First-principles data

crystal	space group	system	theory	remark	result
ordered Mg₀.₅Zn₀.₅Al₂O₄	F4̄3m	+2.25% biaxial strain in the (001) plane, other dimensions held	WC	-	theoretical VBM–CBM gap 3.94 eV
ScPb2NbO6	P4/mmm	-	DFT-PBEsol	doubtful	electron effective mass m* 0.43 m_e
cubic perovskite SrIrO3	Pm-3m	-	DFT-PBEsol	-	theoretical density 8.814 g/cc; average nearest-neighbour interatomic distance 2.140 Å; lattice parameter a 3.953 Å; mean bond length between the Ir site and its 6 nearest neighbours 1.976 Å
YScAlN₃	Imm2	+2.4% uniaxial strain along [001]	DFT-PBEsol	-	volume per atom 11.6 Å³/atom
CdSiN₂	R3m	-	PET-MAD-S 1.6 (machine-learned potential)	-	formation energy from the elements -0.25 eV per atom
ordered Hf₀.₅Ti₀.₅SeTe	-	two-dimensional (2D) nanosheet, +1.5% uniaxial strain along a shortest lattice vector, other dimensions held	DFT-PBEsol	doubtful	work function 4.94 eV
GaSe	-	sheet, on the lattice of GaTe	DFT-PBE	doubtful	directionally averaged hole effective mass (harmonic mean) 1.582 m_e
ordered Ba₀.₅Ca₀.₅HfO₃	Pmm2	at 6 GPa	PET-OMat-S+D3(BJ) (machine-learned potential)	-	volume per atom 13.7 Å³/atom